Calculated properties

(2×2)-O_fcc/Ir(111) at θ_O = 0.25, surface Ir atom (bonded to H and 9 Ir; 1.2 Å below the adsorbate-free surface's top heavy atom; one of 2 alike) beside reacted GeH4 (split into GeH2 (on Ir) and 2 × H (on Ir)), coverage 0.98 per nm² | r2SCAN+rVV10 (remark: other products may be lower) | bond length d(Ir-H): 1.59 Å | shortest Ir–Ir bond: 2.70 Å | largest bond length d(Ir–Ir): 2.73 Å